Simulation summary

When a freestanding (101)-oriented tetragonal Hf0.5Zr0.5O2 (P42/nmc) thin film with a thickness of 6 cation layers (indexed on a 3.6 × 3.6 × 5.2 Å cell, Hf and Zr in alternate planes, bare, doped with 1 Ti for Hf per 45 Å² cell, dopants in the second cation layer) is calculated with r2SCAN+rVV10 (remark: not checked against measurements), the ⟨ECoN⟩ of Ti is 4.7, the average Ti–ligand distance in the first coordination shell is 1.927 angstrom, the average net Bader charge per Ti atom is 2.33 e and the avg. bond-vector change (far from dopants) is 0.02 angstrom.

We ran DFT (PBEsol) on wurtzite ZnO with Ca on 33.3% of the cation sites (stress-free, one quasi-random Zn32Ca16O48 cell, uniform polarization reversal through the layered hexagonal structure) (remark: not checked against measurements) and found that its transition-state energy for polarization switching, relative to the initial polar state is 59.2 meV per formula unit, its end-point energy difference of the switching path (final minus initial) at fixed dopant arrangement is -0.8 meV per formula unit and its half of the polarisation reversal 2P_s along the c-axis is 66.8 μC cm⁻².

We ran LAK on r2SCAN geometries on an O atom (bonded to 1 In, 1 Ga and 1 Zn; 2.87 Å from the defect) at interstitial H (charge +1; as a hydroxyl; nearest metals In at 2.4 Å, Zn at 2.5 Å, Zn at 2.6 Å, In at 2.6 Å and Ga at 2.7 Å) in a-InGaZnO4 (remark: such values missed their lab check; a learned potential made the glass) and found that its oxygen-17 quadrupolar coupling C_Q is 4.95 MHz.

When the second transition state in the aqueous oxidation of the Si-Ge bond of Si(GeH3)(OH)2-GeH3 (a cluster model of SiGe) by H2O2 with F⁻ (3 further explicit waters, etchant at 1 mol/L, its parts already together, multistep oxidation; at this point: Si-Ge breaks) is calculated with ωB97M-V/SMD//B3LYP-D4 (remark: the vibrations don't confirm a saddle), the WBI(Si–Ge_leaving) is 0.20, the intrinsic atomic orbital (IAO) charge on the Si center is 1.53 e and the leaving-germanium IAO charge is -0.37 e.

When an In atom (bonded to 6 O; 3.79 Å from the defect) at interstitial H (charge -1; as a hydroxyl; nearest metals Zn at 2.5 Å, In at 2.6 Å, Ga at 2.6 Å, Zn at 2.6 Å and Zn at 2.7 Å) in amorphous 2:1:2 indium-gallium-zinc oxide is calculated with r2SCAN meta-GGA (remark: such values missed their lab check, which had only other elements; a learned potential made the glass; it may ionize in a larger cell; metals trap two of the electrons, and in HSE06 such forms are almost never as stable as charge +1), the quadrupole coupling constant C_Q of ¹¹⁵In is -268 MHz and the EFG tensor asymmetry is 0.23.

When the elementary step CH3CH2CH3* → CH3CH2CH2* + H* on the Si-terminated (011) surface of IrSi (axes b < a < c) is calculated with rev-vdW-DF2 (remark: this method missed its lab check), the transition-state energy relative to the adsorbed reactant is 1.05 eV and the apparent activation barrier, referenced to the gas-phase reactant is 0.70 eV.

When an O atom (bonded to 3 Ti at 2.21 to 2.28 Å and 2 Zr at 2.23 to 2.24 Å; 2.5 Å from the defect's centre; 1.4 Å outside the electrode's outer plane that the polarization points away from) at an O vacancy (3.8 Å into the orthorhombic Hf0.5Zr0.5O2 from the electrode's outer plane that the polarization points away from) in a stack of TiN(111)/Hf0.5Zr0.5O2 (orthorhombic)/TiN(111) + 5.6 O/nm² is calculated with LAK ΔSCF on r2SCAN geometries (remark: atoms' shifts narrowly missed their lab check; one small model of the interface; the oxide has a head-to-head domain wall), the ΔE_B(O 1s) relative to the same atom in the defect-free system is 0.28 eV.

We ran optB88-vdW//r2SCAN+rVV10 on the reaction Ru(tmm)(CO)3 → C7H5O3Ru* + H* (by C-H scission; Ru(tmm)(CO)3 = tricarbonyl(trimethylenemethane)ruthenium) at a full inhibitor layer of pyridine (bound by pyridine → C5H4N* + ½ H2; 4.7 per nm²), less one molecule per cell, on clean W(110) (1.48 nm² supercell) (remark: not checked against measurements; the inhibitors move aside, over an unknown barrier) and found that its reaction energy from the separated reactants to the adsorbed products is -0.83 eV.

We ran ωB97M-V//ωB97X-D3(BJ) on the gas-phase dissociation CF3OCF=CF2⁻ → CF3O + C2F3⁻ (parent molecule: perfluoro(methyl vinyl ether)) (remark: not checked against measurements) and found that its reaction energy for dissociation at 0 K is 2.69 eV.

We ran r2SCAN meta-GGA on a free-standing 0.66 nm thick (100) film of CoSi (space group P213) (12 atomic layers, both faces Co/Si-terminated and cut 0.87 Å above the next Co/Si layer, with 5.2 N atoms/nm² adsorbed in an ordered layer on the top face) (remark: this method missed its lab check on elements' work functions; magnetic here, unlike the bulk, perhaps spuriously) and found that its electron work function W, mean of the top and bottom sides is 4.84 eV.

We ran RPBE on rescaled rev-vdW-DF2 geometries on one Sb-for-Al substitution 4.0 Å deep in Al3Ta(110) with Al termination (remark: the same calculation in rev-vdW-DF2 missed its lab check on pure metals) and found that its ΔE_sub (Sb from SbH3(g) − 3/2 H2(g), Al to Al(s)) is 0.94 eV.

When an oxygen divacancy (VO–VO) in baddeleyite-type HfO2 (most stable geometry for each charge state) is calculated with r2SCAN meta-GGA (remark: the pair may not be bound; the supercell may bias an open shell's anisotropy; not checked against measurements), the minimum principal component of the elastic dipole tensor, charge state +3, Fermi level at the valence band maximum (positive for expansion) is -7.2 eV, the intermediate principal double-force moment of the defect (elastic dipole, positive = expansive), charge +3, Fermi level at the top of the valence band is 3.6 eV and the maximum eigenvalue of the elastic dipole tensor P_ij for q = +3 and E_F = E_VBM (positive = expansive) is 5.7 eV.

We ran optB88-vdW//r2SCAN+rVV10 on the reaction RuO4 → RuO3* + O* at a full inhibitor layer of 3-hexyne (bound by hexyne → C6H9* + ½ H2; 2.7 per nm²), less one molecule per cell, on clean Cu(111) (1.48 nm² supercell) (remark: not checked against measurements) and found that its E_TS − E(separated reactants) is -2.54 eV, its barrier height measured from the adsorbed state is 0.10 eV, its shift of the transition-state energy by the inhibitor, inhibited less uninhibited surface, each at its best site is -0.64 eV and its reaction energy from the separated reactants to the adsorbed products is -2.69 eV.

When O in an interstitial position complexed with Pt on a lattice site (O_i–Pt_Si) in Si (charge +1, spin 1/2, about Cs symmetry, nucleus: Si with 1 Pt at 2.33 Å and 3 Si at 2.35 to 2.37 Å, 2.33 Å from the atom with the most spin) is calculated with DD-PBE0 on HSE06 geometries (remark: probably depends on the cell's size), the net spin within the atom's Voronoi cell is 0.101 electrons.

We ran r2SCAN + T-matrix and Boltzmann transport on Na on a lattice site (NaC) in C (space group Fd-3m, No. 227) (uncharged, 3 unpaired e⁻) (remark: this method missed its lab check; leaves out scattering by the defect's spin or reorientation; rough, as a distortion around the defect is nearly unstable) and found that its defect density required to reduce the lattice thermal conductivity by 10% at 300 K is 1.1e+18 per cm³ and its defect density required to reduce the lattice thermal conductivity by 50% at 300 K is 2.1e+19 per cm³.

When the Ga + Ta system (two neutral atoms in free space) (lowest-energy electronic solution found) is calculated with scalar-relativistic r2SCAN, the E(HOMO) at a distance of 1.4 Å is -4.62 eV, the E(HOMO) at a distance of 1.5 Å is -4.67 eV, the E(HOMO) at a distance of 1.6 Å is -4.48 eV, the E(HOMO) at a distance of 1.8 Å is -4.28 eV, the E(HOMO) at a distance of 2 Å is -3.99 eV and the E(HOMO) at a distance of 2.2 Å is -3.54 eV.